Simulation summary

Zr3Pt5 (space group P4/mmm, tetragonal), Hf at the Zr position (Hf(Zr)) (14-fold site), 1 of 12 replaced by DFT-r2SCAN -> electronic density of states near the Fermi level (within about 0.4 eV) 0.426 states/eV per atom
LiFePb2O6 (space group R3) by MS0 -> electronic density of states near the Fermi level (within about 0.4 eV) 0.164 states/eV per atom, near-E_F spin polarization -70.89 %, maximum site-projected spin moment 1.054 μB
Cs3TcO4 (space group I-42m, tetragonal) by DFT-r2SCAN -> electron effective mass m* 1.23 mₑ
TiNi4 (space group I4/m, tetragonal) by DFT-PBEsol -> electronic density of states near the Fermi level (within about 0.4 eV) 1.240 states/eV per atom, polycrystalline shear modulus in the Voigt-Reuss-Hill approximation 76.61 GPa, VRH Young's modulus 205.3 GPa, elastic constant C11 304.1 GPa, elastic constant C12 153.6 GPa, elastic constant C13 183.8 GPa
PtCuAl3 (space group P3m1), (11-20) surface, 8.4 Å film by DFT-PBEsol -> surface formation energy 1.37 J/m²
orthorhombic dicadmium stannate, C at the O position (C(O)) (5-fold site), 1 of 16 replaced by r2SCAN+D3(BJ) -> net spin magnetic moment per cell 2 μB, maximum site-projected spin moment 1.005 μB
Ba2Pd6AlSb (space group R-3m) by optB88-vdW (remark: doubtful: it includes the strain energy of another functional's geometry) -> ΔE_f -0.57 eV per atom
Cs3Ag2Cl3Br2 (space group I4/mmm, tetragonal) by PET-OMat-S (machine-learned potential) -> volume 38.5 Å³ per atom